DFT results

We ran MS0 on trigonal Ba₃OSe₂ [P-3m1] and found that its calculated minimum direct band gap is 2.549 eV.
When orthorhombic Cl₄SSc₄Se₃ [Fmm2] (+1% (001) biaxial strain) is calculated with LAK, the calculated minimum direct band gap is 2.188 eV.
We ran DFT-HSE06 on monoclinic AlLa₂LuO₆ [P2₁/c] and found that its calculated minimum direct band gap is 6.215 eV.
When tetragonal ClLaO₄Sb₂ [P4/mmm] (lattice fixed to that of LuSb₂O₄Cl) is calculated with LDA (VWN), the calculated minimum direct band gap is 1.526 eV.
When beta-NaFeO2-type GeN₂Zn (+0.75% (001) biaxial strain) is calculated with DFT-HSE06, the calculated minimum direct band gap is 3.247 eV. Experiment gives unstrained GeN2Zn (Pna21) a band gap of 3.2 eV.
When rhombohedral Se₂SnZn [R3m] (pressurized to 2 GPa) is calculated with HSE06+D3(BJ), the calculated minimum direct band gap is 0.850 eV.
We ran HISS+SOC on InAl2GaAs2Sb2 [Pm] (-1.5% biaxial strain in the (010) plane) and found that its calculated minimum direct band gap is 0.869 eV, its energy relative to the unstrained structure is 5.288 meV atom⁻¹ and its average in-plane stress (σ_xx + σ_yy)/2 (tensile > 0) is -2.119 GPa.
We ran DFT-HSE06 on orthorhombic Mg₂OS [Cmmm] (strained +1.8% in shear between [010] and [100]) and found that its calculated minimum direct band gap is 3.332 eV.